With BLYP+D3(BJ), we obtain for Bi3Se4Br (C2/m, no. 12) a calculated energy gap of 1.05 eV.